A surface Rh atom (bonded to H and 9 Rh, and to C of the adsorbate; level with the adsorbate-free surface's top heavy atom; one of 2 alike) beside reacted SiMe3(NHSiMe3) (split into C4H13NSi2 (on Rh) and 2 × CH3 (on Rh)) on uncovered (111) face of rhodium (adsorbate coverage of 1.01 per nm²) was studied in PBEsol ΔSCF on r²SCAN+rVV10 geometries (remark: its lab check passed, but had no case like this; other products may be lower), where its Rh 3d5/2 XPS peak position on a Fermi-referenced binding-energy scale calibrated with one measured line equals 307.09 eV and its Rh 3d5/2 chemical shift referenced to the substrate's own Rh 3d5/2 line equals -0.12 eV.